DFT results

PBEsol predicts that Br3 Cl3 Ge1 K1 Sc1 [#1] (remark: without LO-TO splitting) has a highest zone-center phonon frequency of 295 cm-1.
HSE06 predicts that F6 Li1 Ru1 [#148] (remark: without LO-TO splitting) has a highest zone-center phonon frequency of 690 cm-1.
r2SCAN predicts that Ba4MgZn [P4/mmm] (remark: without LO-TO splitting) has a highest zone-center phonon frequency of 162 cm-1.
r2SCAN gives As1 Cu1 In2 Se2 [#119] (remark: without LO-TO splitting) a highest zone-center phonon frequency of 221 cm-1.
PET-MAD-S 1.6 (machine-learned potential) gives Ir3Mg [Cmmm] (remark: without LO-TO splitting) a highest zone-center phonon frequency of 305 cm-1.
PET-OMat-S (machine-learned potential) predicts that Hf1 Se1 [#109] (in the HfS lattice) (remark: without LO-TO splitting) has a highest zone-center phonon frequency of 276 cm-1.
PBEsol predicts that Au1 Ni1 [#129] (external pressure of 8 GPa) (remark: without LO-TO splitting) has a highest zone-center phonon frequency of 258 cm-1.
PBEsol gives K4 Sb2 Zn1 [#166] (remark: without LO-TO splitting) a highest zone-center phonon frequency of 279 cm-1.
PBEsol gives Ge2 Hg1 Ni1 Y1 [#119] (+2.25% (001) biaxial strain) (remark: without LO-TO splitting) a highest zone-center phonon frequency of 277 cm-1.
r2SCAN gives NaMoGa2F6 [Fm-3m] (remark: without LO-TO splitting) a highest zone-center phonon frequency of 554 cm-1.
HSE06 predicts that Ge1 Ir1 Mn2 [#123] (remark: without LO-TO splitting) has a highest zone-center phonon frequency of 279 cm-1.
PBEsol gives CsScMnCl6 [P312] (remark: without LO-TO splitting) a highest zone-center phonon frequency of 315 cm-1.
PET-OMat-S (machine-learned potential) gives V3Mo3N4 [P4mm] (remark: without LO-TO splitting) a highest zone-center phonon frequency of 610 cm-1.
r2SCAN predicts that Ag2 S3 Sn1 Te1 Zn1 [#8] (remark: without LO-TO splitting) has a highest zone-center phonon frequency of 328 cm-1.
LDA gives Au3 S1 Se3 Ta1 [#160] (remark: without LO-TO splitting) a highest zone-center phonon frequency of 363 cm-1.
MACE-MPA-0 (machine-learned potential) predicts that As2O2Se [I4/mmm] (remark: without LO-TO splitting) has a highest zone-center phonon frequency of 472 cm-1.